Q: What does r2SCAN on r2SCAN+rVV10 geometries give for an N atom (in C12H29N3Ta; bonded to 2 C and Ta) of the adsorbed product of the step Ta(NtBu)(NEt2)3 → Ta(NtBu)(NEt2)2* + NEt2* on clean (100) surface of TiN (at a coverage of 0.86/nm²) (remark: the product may have lower forms; the hole is probably overscreened in this small cell)?
A: The Bader charge of N (with the core hole, counting its charge) is -1.19 e and the adsorbate's gain of Bader electrons with the core hole (which overstates the charge transfer) is 0.79.

Q: What does r2SCAN on r2SCAN+rVV10 geometries give for an N atom (in C9H24N3Zr; bonded to 2 C and Zr; one of 2 alike) of reacted Zr(NEtMe)4 (split into C9H24N3Zr (on Mo and O) and C3H8N (on Mo)) on half-monolayer (2×1) phase of O in triply coordinated sites on Mo(110) (at a coverage of 0.55/nm²) (remark: other products may be lower)?
A: The Bader charge of N (ground state) is -1.28 e, the Bader charge of N (with the core hole, counting its charge) is -1.20 e, the adsorbate's gain of Bader electrons with the core hole (which overstates the charge transfer) is 0.53 and the range of the initial-state N 1s shifts over the like atoms (highest less lowest) is 0.10 eV.

Task: estimate the r2SCAN on r2SCAN+rVV10 geometries result for an N atom (in C6H18N3Sn; bonded to 2 C and Sn; one of 3 alike) of the adsorbed product of the step O-H* + Sn(NMe2)4 → O-Sn(NMe2)3* + HNMe2 on (2×1)-reconstructed Si(100) surface with one Si–OH and one Si–H per dimer, all Si–OH on the same side of the row (at a coverage of 0.85/nm²) (remark: the surface is metastable, as it has a lower form; the product may have lower forms).
Answer: Bader charge of N (ground state) -1.30 e, Bader charge of N (with the core hole, counting its charge) -1.18 e, adsorbate's gain of Bader electrons with the core hole (which overstates the charge transfer) 0.15 and range of the initial-state N 1s shifts over the like atoms (highest less lowest) 0.44 eV

Q: What does r2SCAN on r2SCAN+rVV10 geometries give for an N atom (in C3H10NSi; bonded to H and Si, and to 2 Hf of the surface) of reacted SiMe3(NHSiMe3) (split into C3H10NSi (on Hf) and C3H9Si (on O)) on bare monoclinic HfO2(001) (coverage 0.95 per nm²) (remark: the surface is metastable, as it has a lower form; other products may be lower)?
A: The Bader charge of N (ground state) is -1.79 e, the Bader charge of N (with the core hole, counting its charge) is -1.46 e and the adsorbate's gain of Bader electrons with the core hole (which overstates the charge transfer) is 0.27.

Q: What does r2SCAN on r2SCAN+rVV10 geometries give for an N atom (in a molecule with no bond to the surface; bonded to 2 C and Hf; one of 4 alike) of intact adsorbed Hf(NEt2)4 on NH2/NH-terminated β-Si3N4(0001) with 6.0 NH2 nm⁻² and 6.0 NH nm⁻² (at a coverage of 0.67/nm²)?
A: The Bader charge of N (ground state) is -1.31 e, the Bader charge of N (with the core hole, counting its charge) is -1.20 e, the adsorbate's gain of Bader electrons with the core hole (which overstates the charge transfer) is 0.06 and the range of the initial-state N 1s shifts over the like atoms (highest less lowest) is 0.32 eV.

Task: estimate the r2SCAN on r2SCAN+rVV10 geometries result for an N atom (bonded to 2 C and Zr; one of 2 alike) of intact adsorbed Zr(NEtMe)4 on hydroxylated m-ZrO2(-111) slab with 4.5 bridge-bonded OH per nm² of surface (at a coverage of 0.75/nm²) (remark: a bond of the surface opens).
Answer: Bader charge of N (ground state) -1.27 e, Bader charge of N (with the core hole, counting its charge) -1.20 e, adsorbate's gain of Bader electrons with the core hole (which overstates the charge transfer) 0.20 and range of the initial-state N 1s shifts over the like atoms (highest less lowest) 0.10 eV

Task: estimate the r2SCAN on r2SCAN+rVV10 geometries result for an N atom (in C4H10N; bonded to 2 C, and to Ge of the surface) of the adsorbed product of the step SiH2(NEt2)2 → SiH2(NEt2)* + NEt2* on pristine p(2×2)-reconstructed Ge(100) with buckled dimers (at a coverage of 0.78/nm²) (remark: the product may have lower forms).
Answer: Bader charge of N (ground state) -1.24 e, Bader charge of N (with the core hole, counting its charge) -1.19 e and adsorbate's gain of Bader electrons with the core hole (which overstates the charge transfer) 0.35

Task: estimate the r²SCAN result for the Cl_O–N_O pair in cuprite (Cu2O) (charge 0, atom: N with 5 Cu at 1.82 to 1.89 Å, part of the defect).
Answer: Bader charge of N (ground state) -1.20 e

Q: What does r2SCAN on r2SCAN+rVV10 geometries give for an N atom (bonded to 2 C and Sn, and to Ni of the surface; one of 2 alike) of intact adsorbed Sn(NMe2)4 on clean (010) face of orthorhombic NiSi (Pnma, shortest axis b) (at a coverage of 0.44/nm²) (remark: the thin slab distorts; the surface is metastable, as it has a lower form; at best metastable, as a reacted form is lower)?
A: The Bader charge of N (ground state) is -1.18 e, the Bader charge of N (with the core hole, counting its charge) is -1.17 e, the adsorbate's gain of Bader electrons with the core hole (which overstates the charge transfer) is 0.65 and the range of the initial-state N 1s shifts over the like atoms (highest less lowest) is 0.17 eV.

Q: What does r2SCAN on r2SCAN+rVV10 geometries give for an N atom (in C2H6N; bonded to 2 C, and to 2 W of the surface) of the adsorbed product of the step Hf(NMe2)4 → Hf(NMe2)3* + NMe2* on half-monolayer (2×1) phase of O in triply coordinated sites on W(110) (at a coverage of 0.88/nm²) (remark: the product may have lower forms)?
A: The Bader charge of N (ground state) is -1.20 e, the Bader charge of N (with the core hole, counting its charge) is -1.18 e and the adsorbate's gain of Bader electrons with the core hole (which overstates the charge transfer) is 0.58.

Task: estimate the r²SCAN result for the N_P–V_P pair in InP (charge -1, atom: N with 4 In at 2.22 to 2.28 Å, part of the defect).
Answer: Bader charge of N (ground state) -1.27 e

Task: estimate the r2SCAN on r2SCAN+rVV10 geometries result for an N atom (bonded to 2 C and Sn) of intact adsorbed Sn(NMe2)4 on clean (100) surface of MgO (at a coverage of 0.71/nm²).
Answer: Bader charge of N (ground state) -1.30 e, Bader charge of N (with the core hole, counting its charge) -1.20 e and adsorbate's gain of Bader electrons with the core hole (which overstates the charge transfer) 0.13